{"formula": "hydroxylated α-cristobalite SiO2(101) with 4.9 single silanols per nm²", "case": "reaction O-H* + Ni(dmamp)2 → O-Ni(dmamp)* + Hdmamp (first ligand exchange; dmamp = 1-dimethylamino-2-methyl-2-propoxo), 1.63 nm² supercell", "xc": "HSE06-D3(BJ)//r2SCAN+rVV10", "remark": "r2SCAN+rVV10 missed its lab check on barriers; a higher saddle may lie on the way; a lower path may exist; a spin crossing wasn't calculated", "activation energy with respect to the adsorbed reactant [eV]": 0.24, "transition-state energy relative to the separated reactants [eV]": -1.63, "E_a,rev (from adsorbed products) [eV]": 0.14, "E_a,overall incl. desorption (largest energy increase from any state to a later one) [eV]": 1.18}
{"formula": "Ge(111) surface with each topmost Ge atom bonded to one H atom", "case": "etch step (*Ge)SiH2(OH) + H2O(g) → *GeH + SiH2(OH)2(g) (H2O breaking the last Si-Ge back bond), cell area 1.25 nm²", "xc": "HSE06-D3(BJ)//r2SCAN+rVV10 with a ωB97M-V cluster correction", "remark": "r2SCAN+rVV10 missed its lab check on barriers", "reaction barrier measured from the adsorbed initial state [eV]": 1.24, "transition-state energy relative to the separated reactants [eV]": 0.89, "E_a,rev (from adsorbed products) [eV]": 1.81}